We ran DFT-r2SCAN on the (001) surface plane of AlSnF₅ (P2₁/c) and found that its surface energy σ is 0.19 J m-2.